{"compound": "Hf3NbN4", "space_group": "I4/mmm, no. 139", "method": "HSE12s", "computed band gap [eV]": 0.00}
{"compound": "MgLaNi2Bi2", "space_group": "P-3m1", "method": "LDA", "volume [Å³/atom]": 20.6}
{"compound": "Cs2MgSiTe4", "space_group": "I-42m, no. 121", "method": "PET-OMat-S (machine-learned potential)", "volume [Å³/atom]": 39.8}
{"compound": "SrTl2O2", "space_group": "R-3m, no. 166", "method": "r²SCAN+rVV10", "energy of formation [eV/atom]": -1.68}
{"compound": "ordered In0.5Ga0.5S", "space_group": "Cm, no. 8", "method": "MS1", "mean electron mass [m_e]": 0.30}
{"compound": "YCuSn", "space_group": "P4/nmm, no. 129", "method": "PET-OMat-S (machine-learned potential)", "lowest optical phonon at the zone centre (negative if imaginary) [cm⁻¹]": 69.93}
{"compound": "SrAuSi", "space_group": "P63/mmc", "method": "HSE06", "lowest optical phonon at the zone centre (negative if imaginary) [cm⁻¹]": 52.20}
{"compound": "ordered Si2.5Ge1.5C", "space_group": "R3m, no. 160", "method": "PBEsol", "lowest optical phonon at the zone centre (negative if imaginary) [cm⁻¹]": 61.16}
{"compound": "Cd3Pd3Zn2", "space_group": "Immm", "method": "r²SCAN+rVV10", "energy of formation [eV/atom]": -0.38}
{"compound": "VWGe", "space_group": "P-62m, no. 189", "method": "r²SCAN", "density [g/cm³]": 11.56, "mean distance to the nearest neighbour [Å]": 2.549, "lattice constant a [Å]": 6.957, "lattice constant c [Å]": 3.160, "mean distance from the V site to its 13 nearest neighbours [Å]": 2.841}
{"compound": "ordered WNbS0.5Se3.5", "space_group": "P3m1, no. 156", "method": "rVV10", "elastic constant C33 [GPa]": 59.17, "elastic constant C44 [GPa]": 9.49, "Poisson's ratio (Hill average)": 0.274}
{"compound": "Sr2ScRuO6", "space_group": "Fm-3m", "system": "on the lattice of Ba2ScRuO6", "method": "HSE06", "lowest optical phonon at the zone centre (negative if imaginary) [cm⁻¹]": -107.0}
{"compound": "MgGaTlSe2Te2", "space_group": "C2, no. 5", "method": "HSE06", "computed smallest direct gap [eV]": 1.298}
{"compound": "K2BaMnBr6", "space_group": "P-3m1, no. 164", "method": "SCAN+rVV10", "largest spin moment on one atom [μB]": 4.513}
{"compound": "BeNa2I3Br", "space_group": "Cm, no. 8", "method": "HSE06+BSE", "refractive index at 589 nm with excitons": 2.042}
{"compound": "CdZn3Se2Te2", "space_group": "Pm", "method": "Stillinger-Weber (force field)", "shear modulus (Hill average) [GPa]": 28.52, "Young's modulus (Hill average) [GPa]": 74.45, "Poisson's ratio (Hill average)": 0.305, "longitudinal speed of sound in a polycrystal [km/s]": 4.264, "transverse speed of sound in a polycrystal [km/s]": 2.257, "elastic Debye temperature [K]": 251.1}
{"compound": "NbRh2Al", "space_group": "P4/mmm, no. 123", "method": "HSE06", "energy of formation [eV/atom]": -0.99}
{"compound": "ordered Ta0.5Nb0.5As2", "space_group": "P1, no. 1", "method": "PBEsol", "volume [Å³/atom]": 17.7}
{"compound": "PdCo8", "space_group": "I4/mmm, no. 139", "system": "biaxially strained by +3% in the (001) plane", "method": "PBEsol", "computed band gap [eV]": 0.00}
{"compound": "Ba2HfZrO6", "space_group": "Fm-3m", "system": "at 20 GPa", "method": "PBEsol", "lowest optical phonon at the zone centre (negative if imaginary) [cm⁻¹]": -102.0}
{"compound": "delafossite YCuO2", "space_group": "R-3m, no. 166", "system": "biaxially strained by -2% in the (11-20) plane", "method": "HSE06", "computed smallest direct gap [eV]": 3.960, "energy relative to the unstrained cell [meV/atom]": 10.48, "mean in-plane stress, positive in tension [GPa]": -5.548}
{"compound": "TaRuIrAl", "space_group": "Pmmm, no. 47", "method": "RPA@r²SCAN", "remark": "doubtful: it includes the strain energy of another functional's geometry", "energy of formation [eV/atom]": -0.64}
{"compound": "GdPdZn2Al", "space_group": "Imm2, no. 44", "method": "HSEsol", "computed band gap [eV]": 0.00}
{"compound": "ZrOSe", "space_group": "P4/nmm, no. 129", "method": "rev-vdW-DF2", "computed smallest direct gap [eV]": 0.598}
{"compound": "CdMnSn", "space_group": "P4/nmm", "method": "TASK", "remark": "not the ground state", "net moment [μB/atom]": 0.00}
{"compound": "Cs2TeCl4I2", "space_group": "I4/mmm, no. 139", "method": "PBEsol", "volume [Å³/atom]": 35.8}
{"compound": "ordered InP0.25As0.5Sb0.25", "space_group": "P-42m, no. 111", "method": "PET-OMAD-S (machine-learned potential)", "bulk modulus [GPa]": 52}
{"compound": "MgRuCuSi", "space_group": "F-43m, no. 216", "method": "SevenNet-0 (machine-learned potential)", "bulk modulus [GPa]": 174}
{"compound": "MoNi5", "space_group": "Cmmm", "method": "PBEsol", "bulk modulus [GPa]": 244}
{"compound": "KBaSrO6I", "space_group": "R3, no. 146", "method": "PBEsol", "bulk modulus [GPa]": 47}
{"compound": "SrMgOTe", "space_group": "P63mc, no. 186", "method": "PBEsol", "mean electron mass [m_e]": 0.27}
{"compound": "RuRh4Ti5", "space_group": "P4/mmm", "method": "SevenNet-0 (machine-learned potential)", "remark": "doubtful: it relaxed to a cell whose proportions differ from the given one's by over 8%", "bulk modulus [GPa]": 182}